| formula | symmetry | case | method | force from third-order IFCs as % of that from second-order IFCs at classical thermal displacements | four-phonon share of heat-carrying phonon scattering in per cent | percent of lattice heat conduction due to interband phonon tunneling |
|---|---|---|---|---|---|---|
| Cu1 Ge1 S7 Y3 | P63 | at 300 K | r²SCAN | 18 | 8 | 11 |